Computed values

| formula | symmetry | method | ρ [g/cm3] | energy above the convex hull of competing phases [meV/atom] | cohesive energy (E_coh) [eV atom⁻¹] |
|---|---|---|---|---|---|
| sodium osmium oxide Na5OsO6 | C2/m, No. 12 | r²SCAN | 4.70 | -115 | 4.17 |